Compound & Symmetry & Functional & Maximum local spin moment [Bohr magnetons] \\
\hline
BaScVO$_4$ & Cmcm & r2SCAN meta-GGA & 1.650 \\